Simulation summary

[r2SCAN meta-GGA] Ba2Au2Al6Si3 (barium gold aluminum silicide) in I4mm, tetragonal: N(E_F) = 0.33 per eV per atom
[r2SCAN meta-GGA] intermetallic TaCoAl in P-62m, hexagonal: ΔE_f = -0.34 eV per atom
[r2SCAN meta-GGA] intermetallic Y2PdZn7 in P-4m2, tetragonal: electric field gradient V_zz at Y = 2.98 ×10²¹ V/m², yttrium electric field gradient (EFG) asymmetry parameter = 0.18, electric field gradient V_zz at Pd = -5.08 ×10²¹ V/m², palladium electric field gradient (EFG) asymmetry parameter = 0.00, absolute value of the nuclear quadrupole coupling constant of palladium = 81.0 MHz, highest ν_NQR(Pd) = 24.3 MHz
[r2SCAN meta-GGA] ordered Ta0.5Nb0.5MoB2 in Amm2, orthorhombic: ħω_p = 5.86 eV, root-mean-square Fermi velocity = 6.06 ×10⁵ m/s, λ × ρ_0 = 9.51 ×10⁻¹⁶ Ω m², lowest plasma frequency ω_p = 5.18 eV, largest intraband plasma frequency = 6.21 eV, ρ_0λ along the best axis = 8.26 ×10⁻¹⁶ Ω m²